Calculated properties

HCOOH* → CHOH* + O* on acac-precovered Ru(10-15) (1.8 acac/nm²) (1.69 nm² cell, acac: acetylacetonate) was studied in RPBE//rev-vdW-DF2 (remark: the barrier may be far too high, as the path may not begin at the reactant's lowest pose; the barrier may be too low, as DFT didn't follow the whole path; the clean surface was searched harder than the layer; the clean surface's value is doubtful; the clean surface's cell may differ in width), where its transition-state destabilisation relative to the clean surface, both energies referenced to the gas (positive = less stable) equals 0.32 eV.

Within LAK on r2SCAN geometries, an O atom (bonded to 2 In and 1 Ga; 3.59 Å from the defect) at an O vacancy (charge +2; the missing O was bonded to 4 In; nearest metals In at 2.1 Å, In at 2.2 Å, In at 2.2 Å, In at 2.2 Å and Ga at 3.4 Å) in amorphous In-Ga-O with In:Ga = 1:1 (remark: such values missed their lab check; a learned potential made the glass) is found to have a ¹⁷O quadrupole coupling constant (C_Q) of 5.09 MHz.

Within PBE0-D3(BJ)/SMD//B3LYP-D4, HF2⁻ attack on a Si(OH)3-OSi(OH)F2 cluster representing SiO2 with Si–O bond rupture in aqueous medium (microsolvated by 3 extra waters, 1 mol/L etchant, associative route) (remark: this method missed its lab check) is found to have a ΔG of the reactant complex vs. separated reactants (25 °C) of -14.6 kJ/mol and a ΔG(INT) vs. separated reactants (adduct, 25 °C) of 5.6 kJ/mol.

the reaction NH* + O* → OH* + N* on Si-terminated HfSi(210) (axes b < c < a) was studied in harmonic transition-state theory on r2SCAN+rVV10//rev-vdW-DF2 (remark: the same calculation in rev-vdW-DF2 missed its lab check on barriers), where its log10 of the forward rate constant in site⁻¹ s⁻¹ at 200 °C and unit coverages equals -6.4, its log10 of the forward rate constant in site⁻¹ s⁻¹ at 300 °C and unit coverages equals -3.0, its log10 of the forward rate constant in site⁻¹ s⁻¹ at 400 °C and unit coverages equals -0.6 and its log10 of the reverse rate coefficient in s⁻¹ per surface site at 300 °C, for unit coverages of the reacting species equals 6.1.

Within TASK on r2SCAN geometries, cubic BN (F-43m) with Be on 3.12% of the B sites (2.7×10²¹ cm⁻³) (periodic array of neutral dopants, at the undoped r2SCAN lattice, no spin-orbit coupling) (remark: not checked against measurements) is found to have a number of free holes contributed by each dopant atom of 1.

The reaction Si2H5* + H* → SiH2* + SiH4(g) (elimination from an adsorbed fragment; the group's SiH3 leaves with the other site's H, and its Si atom bonds to that site) at neighbouring atoms of two dimers in one row (Ge-Si2H5 and Ge-H) on Ge(001)-(2×1):H surface, apart from the reacting sites (lateral cell area of 2.56 nm²) was studied in HSE06-D3(BJ)//r2SCAN+rVV10 (remark: not checked against measurements; a lower path may exist), where its E_act equals 2.48 eV and its Ea,rev (from adsorbed products) equals 1.56 eV.

a near-interface V_Ga at HfO2/GaAs(110) (site 1.1 Å inside GaAs from interface 2, where the lower (110) face of GaAs meets HfO2, with 3 As and 1 O nearest neighbours) was studied in HSE06 (remark: one site in one model; the defect moves or rebonds away from this site), where its spin-only total magnetic moment of the supercell, charge state -1 equals 0.00 μ_B and its minimum O-As distance across the vacancy (q = -1) equals 3.39 Å.

An O atom (bonded to 3 In and 1 Zn; 2.47 Å from the defect) at two interstitial H from a split H2 (charge 0; as one H on metal and a hydroxyl; the metals nearest to either H are Zn at 1.7 Å, Zn at 1.8 Å, In at 2.7 Å, Zn at 2.7 Å and Zn at 2.7 Å) in amorphous mixed oxide of indium, gallium and zinc in the atomic proportions 5:1:6 was studied in LAK on r2SCAN geometries (remark: such values missed their lab check; a learned potential made the glass), where its ¹⁷O quadrupole coupling constant (C_Q) equals 3.05 MHz.

Si diffusing by the vacancy mechanism in W (Pm-3n) (replacing tungsten, with a tungsten-site vacancy as its partner) was studied in RPBE on r2SCAN geometries (remark: the same calculation in r2SCAN missed its lab check on differences between solutes), where its Ea for diffusion, equilibrium cv equals 5.73 eV and its activation energy of diffusion at a fixed vacancy concentration equals 2.26 eV.

Sn at the Bi position (SnBi) in rhombohedral Bi2Se3 was studied in G0W0@r2SCAN + r2SCAN+rVV10 relaxation energies (remark: spin-orbit coupling matters here, and is left out; not converged with the cell's size; not checked against measurements), where its (1+/1-) level relative to the valence band maximum equals 0.42 eV.

In at the Sn position (InSn) in α-SnO (atoms exchanged with reservoirs of the pure elements) was studied in HSE06 (remark: an unsure finite-size correction; not checked against measurements), where its energy of defect formation with the Fermi level at the gap centre equals 0.20 eV.

Within RPBE on r2SCAN+rVV10 geometries, isolated Sc atom on a suspended pristine GaSe monolayer (remark: the same calculation in r2SCAN+rVV10 missed its lab check; may not be converged) is found to have a penetration transition-state energy vs. free atom of -0.98 eV.

Ti on Hf's site next to interstitial N in monoclinic HfO2 (P21/c) (net spin 1 μB at charge -2 and 0 μB at charge -3, in a metastable form at charge -2) was studied in r2SCAN + one-dimensional multiphonon theory with HSE06 coupling (remark: one charge is never the lowest (negative U); the same atoms are lower as another defect; the host also self-traps holes; from an extrapolated curve; other routes probably dominate; near or past the s-wave limit, so it only shows fast capture; such values missed their lab check badly, and real capture can be far faster), where its hole capture cross-section σp at 300 K via direct multiphonon emission, defect charge q = -3 before capture equals 1.4e-14 cm².

The Be–vacancy pair (BeC–VC) in C (Fd-3m) (charge -1, spin 1/2, about Cs symmetry, nucleus: C with 3 C at 1.50 to 1.53 Å and 1 Be at 1.81 Å, 2.97 Å from the atom with the most spin, mean of 2 alike) was studied in DD-PBE0 on HSE06 geometries, where its carbon-13 contact hyperfine coupling equals -10.2 MHz, its axial component b of the carbon-13 hyperfine tensor (A∥ = a + 2b) equals -3.52 MHz and its atomic spin population (Voronoi partitioning) equals -0.030 electrons.

Within r2SCAN ΔSCF on r2SCAN+rVV10 geometries, an O atom (bonded to C, and to La of the surface; accepting an H bond from O) of intact adsorbed hexafluoroacetylacetone (enol) on bare hexagonal La2O3(0001) (coverage 0.83 per nm²) (remark: its lab check passed, but had no case like this; a little less sure, as it converged slowly) is found to have an O 1s core ionization energy (relative to the vacuum level of the surface with no adsorbate, calibrated using one experimental peak) of 535.93 eV.

the decomposition of SiH2I2* into SiHI2* and H* over Si/Ti-terminated TiSi2(131) in the C54 phase (lattice constants ordered a < b < c) was studied in rev-vdW-DF2 (remark: this method missed its lab check; an adsorbate has partly split; it probably has a faster way to split), where its energy barrier for the surface reaction from the adsorbed initial state equals 0.33 eV.